Calculated properties

Cd4Hg3S6Se in #160 by HSE06 => calculated electronic band gap 0.96 eV
ordered Sn0.5Ge0.5Se in #6, [010] axis strained by +1.5%, remaining dimensions unchanged by HSE06@PBE => calculated electronic band gap 1.20 eV
HfO in #189 by PBEsol => calculated electronic band gap 0.00 eV
MoSiC2 in #160 by PBEsol => calculated electronic band gap 0.00 eV
KErO2 in #166, under uniaxial strain of -0.8% in the [0001] direction by PBEsol (remark: doubtful: the run may have ended in a false, metastable or unconverged electronic or spin state) => calculated electronic band gap 0.00 eV
InAlPSb in P-4m2, on the lattice of InGaPSb by HSE06 => calculated electronic band gap 0.96 eV
NbRu5NiAl5 in #119 by HSEsol+SOC => calculated electronic band gap 0.00 eV
Hf2CoAl3 in #65 by PBEsol+DMFT => calculated electronic band gap 0.00 eV
Sc3Ir2Hg3 in P-62m by HSE06 => calculated electronic band gap 0.00 eV
BaPdPt2O6 in #65 by PBEsol => calculated electronic band gap 0.00 eV
MnAsS4 in #12, FM configuration by HSE06 => calculated electronic band gap 0.00 eV
rocksalt ZrS in #225 by MS0 => calculated electronic band gap 0.00 eV; vs experiment: band gap = 0 eV (NaCl type, a metal, no gap)
Ca3SiN3 in #148, in the Sr3SiN3 lattice by HSE06 => calculated electronic band gap 1.25 eV
Mn3AlB4 in #47, biaxial ε_∥ = -2%, (001) plane by PBEsol => calculated electronic band gap 0.00 eV
C3H20N4S10 in #42, at a pressure of 1.5 GPa by HSE06+D3(BJ) => calculated electronic band gap 2.50 eV
Ca4Ni4Si3Ge in #146, biaxial ε_∥ = +4.5%, (0001) plane by HSE06 => calculated electronic band gap 0.00 eV
HfTi3Bi2P2 in #156 by HSE12s => calculated electronic band gap 0.00 eV
HfPdAs in #189 by TM => calculated electronic band gap 0.00 eV
AgNCO in #11, at a pressure of 3 GPa by r2SCAN+D3(BJ) => calculated electronic band gap 3.41 eV
LaIn2 in #65 by HSE06 => calculated electronic band gap 0.00 eV
In2AlAs3 in #139 by HISS+SOC => calculated electronic band gap 0.00 eV
Cd8S6TeSe in Pm by r2SCAN => calculated electronic band gap 0.57 eV
SrFeCr2O8 in #164, under uniaxial strain of -1% in the [11-20] direction by HSE06 => calculated electronic band gap 0.00 eV
Si2CN4 in #41, under uniaxial strain of +1% in the [010] direction by HSE06 => calculated electronic band gap 5.78 eV
Cs5AuAs2 in #166 by evGW0@PBEsol => calculated electronic band gap 1.58 eV
GaAl3P2Sb2 in #38 by PBEsol => calculated electronic band gap 0.42 eV
Al4Ge4Te3S in #6, in the Ga4Ge4Te3S lattice by HSE12 => calculated electronic band gap 1.45 eV
CsCl-type PdIn, biaxial ε_∥ = -1.5%, (111) plane by HSE06 => calculated electronic band gap 0.00 eV; vs experiment: unstrained PdIn (B2, Pm-3m): band gap = 0 eV (a metal, no gap)
Fr2Bi3 in #69 by PBEsol => calculated electronic band gap 0.00 eV
ordered ZrTe0.75Se1.25 in #6 by PBEsol => calculated electronic band gap 0.00 eV
CdZn4S2Se3 in #160, biaxial ε_∥ = -2.4%, (0001) plane by optPBE-vdW => calculated electronic band gap 1.17 eV
hexagonal Li3Sb by GW (G0W0@PBEsol) => calculated electronic band gap 1.07 eV; vs experiment: band gap = 1.0 eV (hexagonal, n-type)